r2SCAN run on Eu3Rh4Pb13 (Pm-3n) finished: bulk modulus B = 65 GPa
r2SCAN run on Ba2Sr3Ca2 (C2/m) (remark: metallic, and in good metals electrons carry most of the heat) finished: ratio of bulk to shear moduli (K/G) = 1.63, longitudinal wave speed c_L = 2.85 km/s, v_t = 1.66 km/s, v_m = 1.84 km/s, Debye temperature (Θ_D) = 144 K, minimal lattice thermal conductivity (k_min) = 0.24 W/(m K)